Calculated properties

Mn2Cl2BrI (Cm), neutral native manganese interstitial (Mn_i), 24-atom cell by rVV10 (remark: doubtful: the moment doesn't fit the electron count, so bands are partly filled on this k-mesh) => calculated largest energy gap near the Fermi level 1.082 eV, calculated HOMO-LUMO energy gap ΔEHL 0.000 eV